Calculated properties

orthorhombic V2CrRh5 [Pbam, No. 55] by r2SCAN -> V 3d PDOS at EF (states/eV/V atom) 0.77, Cr 3d PDOS at EF (states/eV/Cr atom) 0.49, Rh 4d PDOS at EF (states/eV/Rh atom) 0.36